Simulation summary

Al2Cu6B (space group Fm-3m) by PET-MAD-S 1.6 (machine-learned potential) (remark: without LO-TO splitting) => highest zone-center phonon frequency 659 cm-1
ZnPt3CaSr (space group R3m), P = 10 GPa by AM05 => density of states within about 0.2 eV of the Fermi level 0.262 states/eV per atom
MgAgCaSi2 (space group I-4m2) by rev-vdW-DF2 => volume 19.7 Å³/atom
Cu4CdSrO6 (space group Pmm2), biaxial ε∥ = +1.2%, (001) plane by hybrid DFT (HSE06) => calculated band gap 0.00 eV
Sc4InGaN2 (space group P-6m2) by DFT (PBEsol) => density of states within about 0.2 eV of the Fermi level 0.524 states/eV per atom, shear modulus (Hill average) 76.50 GPa, Young's modulus (Hill average) 187.1 GPa, elastic constant C11 223.4 GPa, elastic constant C12 64.51 GPa, elastic constant C13 54.36 GPa
AgLa5 (space group P4/mmm) by r2SCAN+rVV10 => volume 32.5 Å³/atom
Zn4SSeTe2 (space group Cm), uniaxial strain ε = -1.5% along [010] by N12 => calculated smallest direct gap 0.533 eV
Pt2PdZrSc2 (space group C2/c), biaxial ε∥ = -1%, (001) plane by MS-PBEl => density of states within about 0.4 eV of the Fermi level 0.499 states/eV per atom